First-principles data

formula; space group; case; method; remark; result
zirconium disilicide; Cmcm, #63; interstitial nickel (Ni_i) diffusion, lattice parameters ordered b > a > c; r2SCAN meta-GGA; not checked against measurements; "migration energy in the (010) plane 3.11 eV; upper bound on the migration barrier for three-dimensional diffusion 4.47 eV; dissolution energy of Ni at the rate-limiting saddle point (reference: bulk nickel) 2.00 eV"
In-Ga-Zn oxide (amorphous, 1:3:6 metal atomic ratio); -; "O atom (bonded to 2 Ga and 1 Zn; 2.63 Å from the defect) at an O vacancy (charge 0; the missing O was bonded to 2 Ga and 1 Zn; nearest metals Ga at 1.5 Å, Ga at 1.6 Å, Zn at 2.4 Å, Ga at 3.3 Å and Zn at 3.5 Å)"; LAK on r2SCAN geometries; "such values missed their lab check; a learned potential made the glass"; ¹⁷O quadrupolar coupling constant C_Q 4.98 MHz
Ir(111) (clean surface); -; "C atom (in C7H9Ru; bonded to 3 C and Ru) of the adsorbed product of the step Ru(EtCp)2 → Ru(EtCp)* + EtCp*, adsorbed at an areal density of 0.98/nm²"; r2SCAN on r2SCAN+rVV10 geometries; the product may have lower forms; "C Bader charge (ground state) -0.07 e; Bader charge on C in the core-hole state, including the charge of the hole -1.19 e; extra electrons in the adsorbate's Bader volumes with the core hole relative to the ground state (overestimate of charge transfer) 0.88"
fluorinated monoclinic HfO2(001), with 7.6 bridging F per nm², after replacing 5.7 O per nm² by 2 F each; -; removal of one surface atom as HfF4(g), 1.05 nm² cell; HSE06//r2SCAN+rVV10; "not checked against measurements; an upper bound; the starting surface has a lower form"; E_rem, lowest value among the sites found, any ligands sourced from the surface 2.14 eV
diamond cubic silicon; Fd-3m, #227; germanium–copper complex (Ge_Si–Cu_i), charge 0, spin 1/2, about C2v symmetry, nucleus: Cu with 9 Si at 2.42 to 2.76 Å and 1 Ge at 2.79 Å, part of the defect and with the most spin; PBEsol on HSE06 geometries; "not checked against measurements; probably depends on the cell's size"; CQ(⁶³Cu) 0.90 MHz
inward N diffusion at stepped Rh(211); -; N areal density 1.4 nm⁻², from the energetically preferred site in the top 2.15 Å to that 2.15–4.3 Å below the surface; r2SCAN+rVV10 on rescaled rev-vdW-DF2 geometries; "not checked against measurements; the slab may have a lower magnetic state; not the effective barrier, as the route passes a lower minimum that would trap the atom"; transition-state energy relative to the initial state, excluding zero-point energy 2.34 eV
rutile TiO2 supercell (16 formula units) with 1 Mg and 1 W substituting for Ti atoms; -; energetically lowest arrangement found, zero-stress geometry, Fmm2 (No. 42); r2SCAN+rVV10; not checked against measurements; "⟨Ti–X⟩ bond length 1.952 angstrom; minimum first-shell bond length R_min of Ti 1.848 angstrom; effective number of nearest neighbors around Ti 5.9; Δr_max(Ti) from the ideal site 0.11 angstrom; ⟨W–X⟩ bond length 1.910 angstrom; minimum first-shell bond length R_min of W 1.854 angstrom"
substitutional Au at the Σ5(210)[001] symmetric tilt grain boundary in fcc Cu; -; boundary area 0.14 nm² per gold atom, laterally clamped tension normal to the boundary at 0 K, bicrystal with 30 sites, least width 3.6 Å, boundary spacing 12 Å, clean bicrystal length as gauge length, tension counted positive; RPBE; -; "normal stress under 18% tensile strain 13.9 GPa; normal stress under 21% tensile strain 14.6 GPa"
H-covered diamond(111); -; neutral P atom on C's site, cell area 0.88 nm²; rev-vdW-DF2//r2SCAN+rVV10; "r2SCAN+rVV10 missed its lab check; a carrier lies partly on the slab's underside; a state is metallic, and so sensitive to the k-mesh"; "segregation energy from the eighth atomic layer to the top atomic layer (negative if favourable) -1.78 eV; segregation energy from the eighth atomic layer to the second atomic layer (negative if favourable) -0.92 eV; segregation energy from the eighth atomic layer to the third atomic layer (negative if favourable) -0.28 eV; segregation energy from the eighth atomic layer to the fourth atomic layer (negative if favourable) -0.11 eV; segregation energy from the eighth atomic layer to the top atomic layer, with that site's H gone to the gas as ½ H2 (negative if favourable) -3.73 eV"
Si3H8* → SiH3SiH2SiH2* + H* on O-precovered, Si-terminated tetragonal WSi2(112) (12.9 O/nm²); -; supercell area of 1.24 nm²; rev-vdW-DF2; "the surface itself rearranges; may include a further rebuilding of the surface"; "length of the breaking Si-H bond in the transition state 2.15 angstrom; abs(ν_imag) at the TS, rigid slab 1057 cm⁻¹; total net Bader charge of the adsorbed species in the TS geometry -0.31 e; ZPE correction to the forward barrier -0.05 eV"
hafnium orthosilicate; I41/amd, #141; boron–silicon complex (BSi–SiHf), lowest formation energy configuration for each q; DD-r2SCAN; "the pair may not be bound; its two charges lie on unlike sites or axes; not checked against measurements"; "transition level ε(2-/3-) measured from the VBM 7.34 eV; pressure coefficient of ε(-2/-3) − EV 53 meV/GPa; pressure coefficient of EC − ε(-2/-3) -29 meV/GPa"
platinum; Fm-3m, #225; Cr substituting for Pt at the unstable stacking fault for 1/6[11-2] slip on (111); PBEsol on r2SCAN geometries; not checked against measurements; "E_seg at the site nearest the fault plane, negative for binding 0.063 eV; E_seg at the most stable site near the fault, negative for binding -0.024 eV"
protolytic ligand substitution of RhH(CO)4(g) with CH3C(O)OH(g) that produces Rh(CH3C(O)O)(CO)4(g) and releases H2(g); -; -; ωB97M-V//ωB97X-D3(BJ); this method missed its lab check on transition metals' reaction enthalpies; "ΔHr(T = 298 K) 54.0 kJ/mol; ΔrG(100 °C, 1 bar) 71.5 kJ/mol; ΔrG(200 °C, 1 bar) 76.4 kJ/mol; ΔrG(300 °C, 1 bar) 81.1 kJ/mol; ΔrG(400 °C, 1 bar) 85.6 kJ/mol"
gaseous AgCl; -; name: silver monochloride; binary-encounter-Bethe (BEB) theory on G0W0 levels//ωB97X-D3(BJ); not checked against measurements; "total ionization cross section at an incident electron energy of 70 eV 9.63 Å²; total ionization cross section at an incident electron energy of 100 eV 9.39 Å²; total ionization cross section at an incident electron energy of 200 eV 7.61 Å²; total ionization cross section at an incident electron energy of 500 eV 4.60 Å²; total ionization cross section at an incident electron energy of 1000 eV 2.82 Å²"
bare (100) face of W; -; recoil ejection of W from the surface, single trajectory, 13.4 eV given to the W atom on top of the slab (9 W-W bonds to the surface), directed 25° off the outward normal along a random unobstructed azimuth, 0.80 nm² lateral cell, 0 K; r2SCAN molecular dynamics; -; "kinetic energy of W along the surface normal at t = 17.44 fs 9.68 eV; kinetic energy of W along the surface normal at t = 32.99 fs 8.06 eV; kinetic energy of W along the surface normal at t = 49.53 fs 6.63 eV; kinetic energy of W along the surface normal at t = 70 fs 5.11 eV; kinetic energy of W along the surface normal at t = 94.9 fs 3.69 eV; kinetic energy of W along the surface normal at t = 121.36 fs 2.64 eV"
zinc-blende Si0.5Ge0.5; -; gold-for-silicon substitution (AuSi), chemically ordered alloy, total spin moment of 1 μ_B in the 0 charge state and 0 μ_B in the -1 charge state; HISS; the spin is unsure; "configuration coordinate displacement ΔQ for the 0/-1 transition 2.49 amu^½ Å; peak atomic displacement for the 0/-1 charge-state pair 0.11 angstrom"